Computed values

| compound | space group | system | theory | remark | conduction-band effective mass [m_0] |
|---|---|---|---|---|---|
| V2O5 (vanadium(V) oxide) | No. 139 | - | PBEsol | doubtful: the gap is so narrow that the bands may be inverted | 0.79 |
| orthorhombic cadmium diphosphide | - | at a pressure of 4 GPa | GLLB-SC | - | 0.51 |
| C24H16S2 | No. 14 | at a pressure of 0.5 GPa | LDA | - | 2.05 |
| Cu2InAlS2Se2 | No. 1 | - | PBEsol | - | 0.10 |